Computed values

1. the reaction CF3C(O)CC(CF)O* → CF3C(O)CCO* + CF* on Rh(100): rev-vdW-DF2 C–C distance at the transition state (breaking bond) 2.18 Å, rigid-slab imaginary frequency at the first-order saddle point, given as a positive number 390 cm^-1, total net Bader charge of the adsorbed species in the TS geometry -0.98 e, ZPE correction to the forward barrier -0.07 eV
2. elementary step CF3C(O)CO* + * → CF3CO* + CO* on Ir(100): rev-vdW-DF2 C–C distance at the transition state (breaking bond) 1.83 Å, rigid-slab imaginary frequency at the first-order saddle point, given as a positive number 459 cm^-1, total net Bader charge of the adsorbed species in the TS geometry -0.63 e, ZPE correction to the forward barrier -0.05 eV
3. splitting of an adsorbed C2H4 molecule into 2 CH2 adspecies on Co/Si-terminated CoSi2(110): rev-vdW-DF2 C–C distance at the transition state (breaking bond) 2.25 Å, rigid-slab imaginary frequency at the first-order saddle point, given as a positive number 264 cm^-1, total net Bader charge of the adsorbed species in the TS geometry -1.20 e, ZPE correction to the forward barrier -0.11 eV
4. the reaction CCHCHCHCC* → CCHCHCHC* + C* on Si-terminated TiSi(210) (axes b < c < a): rev-vdW-DF2 C–C distance at the transition state (breaking bond) 2.15 Å, rigid-slab imaginary frequency at the first-order saddle point, given as a positive number 211 cm^-1, total net Bader charge of the adsorbed species in the TS geometry -3.80 e, ZPE correction to the forward barrier -0.07 eV
5. decomposition of adsorbed CHCCCC to adsorbed CHCCC and adsorbed atomic carbon on Al/Ru-terminated RuAl(110): rev-vdW-DF2 C–C distance at the transition state (breaking bond) 1.96 Å, rigid-slab imaginary frequency at the first-order saddle point, given as a positive number 446 cm^-1, total net Bader charge of the adsorbed species in the TS geometry -2.40 e, ZPE correction to the forward barrier -0.05 eV